Formula, Space group, Method, Result
Zr2NiZn, P4/mmm, DFT-r2SCAN, 4d-projected electron count per Zr site in the occupied bands 3.3; barycentre of the filled part of the Zr 4d band referenced to the Fermi energy -2.05 eV; 3d-projected electron count per Ni site in the occupied bands 8.8; barycentre of the filled part of the Ni 3d band referenced to the Fermi energy -2.29 eV; 3d-projected electron count per Zn site in the occupied bands 9.9; barycentre of the filled part of the Zn 3d band referenced to the Fermi energy -7.38 eV
Fr2RbIrF6, "Fm-3m, #225", DFT-r2SCAN, first-neighbor distance r(Ir–F) 2.02 Å; first-neighbor distance r(Rb–F) 2.66 Å; first-neighbor distance r(Fr–F) 3.33 Å
Ba2BiNbO6, "R-3, #148", r2SCAN shifted to the HSE06 gap, "n⊥c (λ = 589 nm) 2.36; n (E ∥ c, λ = 589 nm) 2.34"
Rh2AuIn2, P4/mbm, DFT-r2SCAN, imaginary part of the interband dielectric function at 3 eV 9.5; imaginary part of the interband dielectric function at 5 eV 10